Formula & System & Theory & Remark & Arrhenius activation energy of the surface reaction starting from the adsorbed state at 400 °C [eV] & log10 of the first-order rate constant for reaction of the adsorbed species, in s⁻¹, at 400 °C & log10 kr (reverse reaction, kr in s⁻¹) at 400 °C & Arrhenius activation energy for product desorption into the gas phase at 400 °C [eV] & log10[k_des(product) (s⁻¹)] at 400 °C & log10 of the reaction probability per surface collision at 400 °C \\
\hline
amorphous SiO2 with 4.1 OH per nm² & reaction O-H* + MoCl5 → O-MoCl4* + HCl at a full inhibitor layer of pivalic acid (bound by tBuCOOH + OH* → C5H9O2* + H2O; 2.8 per nm²), less one molecule per cell,, 1.45 nm² cell, gas at 10 Pa & transition-state theory on rev-vdW-DF2//r2SCAN+rVV10 & not checked against measurements; one patch of a glass that a learned potential made; the slab has a lower form; with estimated vibrations & 1.06 & 5.3 & 8.8 & 0.17 & 13.1 & -5.8 \\